Calculated properties

At the DFT-LDA level, Al5InSb6 (P31m, No. 157) (+2% biaxial strain parallel to (0001)) shows a perpendicular strain ε⊥ along the (0001) normal of -0.960 %. According to GGA-PBE, AlB2-type LuSi2 (+1% biaxial strain parallel to (0001)) has a perpendicular strain ε⊥ along the (0001) normal of -0.812 %. At the GGA-PBEsol level, Cu2ZrP2 (P-3m1, No. 164) (-0.8% biaxial strain parallel to (0001)) shows a perpendicular strain ε⊥ along the (0001) normal of 0.620 %. At the GGA-PBEsol level, Zr4CN3 (R-3m) (+2.4% biaxial strain in the (0001) plane) shows a perpendicular strain ε⊥ along the (0001) normal of -1.697 %. According to GGA-PBEsol, WN (P63/mmc) (+3% biaxial strain in the (0001) plane) has a perpendicular strain ε⊥ along the (0001) normal of -1.776 %. At the GGA-PBEsol level, VNbC2 (P-6m2, No. 187) (-1% biaxial strain parallel to (0001)) shows a perpendicular strain ε⊥ along the (0001) normal of 0.986 %. According to PBE+D3(BJ), LaZrBr2 (R3m, No. 160) (-0.5% biaxial strain parallel to (0001)) has a perpendicular strain ε⊥ along the (0001) normal of 0.278 %. According to GGA-PBE, MnCoSn2O6 (R3, No. 146) (-1.5% biaxial strain parallel to (0001)) (remark: not the ground state) has a perpendicular strain ε⊥ along the (0001) normal of 1.599 %. At the DFT-LDA level, ScInAl2As4 (P3m1, No. 156) (-1.5% biaxial strain parallel to (0001)) shows a perpendicular strain ε⊥ along the (0001) normal of 1.132 %. At the r²SCAN level, Ga3N2P (P3m1, No. 156) (+1.2% biaxial strain parallel to (0001)) shows a perpendicular strain ε⊥ along the (0001) normal of -0.528 %. At the GGA-PBE level, Li6TeO6 (R-3, No. 148) (+1.2% biaxial strain parallel to (0001)) shows a perpendicular strain ε⊥ along the (0001) normal of -0.996 %. At the GGA-PBE level, RuCoNiSi6 (P3m1, No. 156) (+0.75% biaxial strain parallel to (0001)) shows a perpendicular strain ε⊥ along the (0001) normal of -0.678 %.